Crystal, Symmetry, Method, Bulk modulus [GPa]
FeNb11Si24, #21, DFT-r2SCAN, 177
AlGaAs2, #33, DFT-r2SCAN, 74
CdPbBr4, #13, r²SCAN+rVV10, 27
AlBe5HgCuTe8, #111, DFT-r2SCAN, 56
PaAgO3, #62, DFT-r2SCAN, 110
CuIr2Rh2, #164, DFT-r2SCAN, 288
In8Sc7AcF48, #148, DFT-PBEsol, 16
IrBa2LiO6, #225, DFT-r2SCAN, 94
Hf4Lu2BaS12, #12, r²SCAN+rVV10, 40
Fe2Sb, #164, DFT-r2SCAN, 101
Ga2ZnTa, #119, DFT-r2SCAN, 141
Al5LiAs4Te2, #26, r²SCAN+rVV10, 56
Na2SbAsO6, #146, r²SCAN+rVV10, 98
Ir6Y7, #166, DFT-r2SCAN, 121
IrNiBa2O6, #187, r²SCAN+U, 89
GaCo4Ge3, #146, DFT-r2SCAN, 172
GaInN2, #115, DFT-r2SCAN, 165
Zn5Pd4Ni2Sb2, #166, DFT-r2SCAN, 57
Zr2VW2ReO16, Pm, r²SCAN+rVV10, 33
HfRb2GeO5, #63, DFT-r2SCAN, 117
hafnium molybdate, #163, DFT-r2SCAN, 22
hexagonal YGaO3, P63cm, r²SCAN+rVV10, 178
SrBaSiO4, #14, DFT-r2SCAN, 86
Hf4AsN4Te, P63/mmc, DFT-r2SCAN, 150